| Formula | Space group | Case | Theory | Remark | Result |
|---|---|---|---|---|---|
| antifluorite PtK2Cl6 | Fm-3m | Cl-site S (SCl) | r2SCAN+rVV10 with HSE06 band edges | - | unpaired electrons (charge +1) 2; unpaired electrons (charge 0) 1; unpaired electrons (charge -1) 0.00 |
| Mg3N2 | Ia-3 | Mg-site Li (LiMg) | r2SCAN with HSE06 band edges | further charges may be stable | unpaired electrons (charge 0) 1; unpaired electrons (charge -1) 0.00 |
| CuGa2AsTe2 | I-4m2 | Si on Ga's site | r2SCAN+rVV10 with HSE06 band edges | - | unpaired electrons (charge +1) 0.00; unpaired electrons (charge 0) 1 |
| rock-salt MgSe | - | Mg-site Li (LiMg) | r2SCAN with HSE06 band edges | further charges may be stable | unpaired electrons (charge 0) 1; unpaired electrons (charge -1) 0.00 |
| HgMg2Te3 | Cc | native Te interstitial (Te_i) | r2SCAN+rVV10 with HSE06 band edges | further charges may be stable | unpaired electrons (charge +3) 1; unpaired electrons (charge +2) 0.00; unpaired electrons (charge 0) 0.00 |
| Li3P7 | P212121 | P-site Se (SeP), at (0.03, 0.93, 0.23), Wyckoff 4a | r2SCAN with HSE06 band edges | - | unpaired electrons (charge +1) 0.00; unpaired electrons (charge 0) 1; unpaired electrons (charge -1) 0.00 |
| RhScF6 | R-3 | Sc-site Zn (ZnSc) | r2SCAN with HSE06 band edges | further charges may be stable | unpaired electrons (charge 0) 1; unpaired electrons (charge -1) 0.00 |
| Al7Sr6O16F | I-42d | Sr-site Li (LiSr), 8d site (0.64, 0.25, 0.12) | r2SCAN with HSE06 band edges | further charges may be stable | unpaired electrons (charge 0) 1; unpaired electrons (charge -1) 0.00 |
| V2O9Se2 | P21/c | vanadium-site Mo (Mo_V), Wyckoff 4e, x = 0.04, y = 0.17, z = 0.43 | r2SCAN+rVV10 with HSE06 band edges | - | unpaired electrons (charge +1) 0.00; unpaired electrons (charge 0) 1 |
| InMg2AgTe4 | I-42m | Te-site F (FTe) | r2SCAN+rVV10 with HSE06 band edges | - | unpaired electrons (charge +1) 0.00; unpaired electrons (charge 0) 1; unpaired electrons (charge -1) 0.00 |
| Ge4Se9 | Pca21 | Se vacancy, site 4a at 0.15 0.3 0.09 | r2SCAN+rVV10 with HSE06 band edges | further charges may be stable | unpaired electrons (charge 0) 0.00; unpaired electrons (charge -1) 1; unpaired electrons (charge -2) 0.00 |
| BaIn2Se4 | Fddd | K on Ba's site, site 8b at 0.12 0.12 0.62 | r2SCAN+rVV10 with HSE06 band edges | further charges may be stable | unpaired electrons (charge 0) 1; unpaired electrons (charge -1) 0.00 |
| ZnMg2Se2S | Cmc21 | Se-site N (NSe) | r2SCAN with HSE06 band edges | further charges may be stable | unpaired electrons (charge 0) 1; unpaired electrons (charge -1) 0.00 |
| InF3 | R-3c | interstitial Cu | r2SCAN with HSE06 band edges | further charges may be stable | unpaired electrons (charge +3) 2; unpaired electrons (charge +2) 1; unpaired electrons (charge +1) 0.00 |
| TaNdSr2O6 | P21/c | Ta-site W (WTa) | r2SCAN with HSE06 band edges | further charges may be stable | unpaired electrons (charge +1) 0.00; unpaired electrons (charge 0) 1; unpaired electrons (charge -1) 2; unpaired electrons (charge -2) 3 |
| Ca4Al2Si2O11 | C2 | N on O's site, site 4c at 0.02 0.79 0.75 | r2SCAN with HSE06 band edges | - | unpaired electrons (charge +1) 2; unpaired electrons (charge 0) 1; unpaired electrons (charge -1) 0.00 |
| rock-salt CaS | - | S-site N (NS) | r2SCAN with HSE06 band edges | further charges may be stable | unpaired electrons (charge +2) 1; unpaired electrons (charge 0) 1; unpaired electrons (charge -1) 0.00 |
| CdMgTe2 | P-4m2 | Cd-site In (InCd) | r2SCAN+rVV10 with HSE06 band edges | - | unpaired electrons (charge +1) 0.00; unpaired electrons (charge 0) 1; unpaired electrons (charge -1) 0.00 |
| Sm2O2CN2 | P-3m1 | N monovacancy (VN) | r2SCAN with HSE06 band edges | further charges may be stable | unpaired electrons (charge +1) 0.00; unpaired electrons (charge 0) 1; unpaired electrons (charge -2) 1; unpaired electrons (charge -3) 0.00 |
| Rb2Te3 | Pnma | O on Te's site, site 4c at 0.24 0.25 0.78 | r2SCAN+rVV10 with HSE06 band edges | further charges may be stable | unpaired electrons (charge +1) 1; unpaired electrons (charge 0) 0.00; unpaired electrons (charge -2) 0.00 |
| C12H18Br4 | Cc | Br monovacancy (VBr), at (0.36, 0.02, 0.31), Wyckoff 4a | r2SCAN+rVV10 with HSE06 band edges | - | unpaired electrons (charge +1) 0.00; unpaired electrons (charge 0) 1; unpaired electrons (charge -1) 0.00 |
| Cu3VSe4 | P-43m | interstitial V | r2SCAN with HSE06 band edges | further charges may be stable | unpaired electrons (charge +2) 3; unpaired electrons (charge -1) 4 |
| Al4SrO7 | C2/c | Al monovacancy (VAl), 8f site at (0.12, 0.44, 0.77) | r2SCAN with HSE06 band edges | - | unpaired electrons (charge +2) 1; unpaired electrons (charge +1) 0.00; unpaired electrons (charge 0) 1; unpaired electrons (charge -1) 2; unpaired electrons (charge -2) 1; unpaired electrons (charge -3) 0.00 |
| Mg2OSe | Pmmn | native Se interstitial (Se_i) | r2SCAN with HSE06 band edges | - | unpaired electrons (charge +2) 0.00; unpaired electrons (charge +1) 1; unpaired electrons (charge 0) 0.00; unpaired electrons (charge -2) 0.00 |